compound; symmetry; method; average Bader charge of La [e]; average Bader charge of Mg [e]; average Bader charge of Ag [e]
LaMg2Ag3; P4/mmm; r²SCAN; 1.09; 1.54; -1.39